Computed values

elemental silicon-I, complex of a substitutional C impurity and N at an interstitial site, charge 0, spin 1/2, about C1 symmetry, nucleus: Si with 1 N at 1.73 Å, 1 C at 1.91 Å and 1 Si at 2.37 Å, with the most spin by PBEsol on HSE06 geometries -> site spin magnetisation (Voronoi-cell integration) 0.305 electrons